Simulation summary

monoclinic MgBe2S3 (space group #9), Li(Mg), under the most favorable growth conditions for the defect by r²SCAN with HSE06 band edges => formation energy for EF in the middle of the band gap -0.22 eV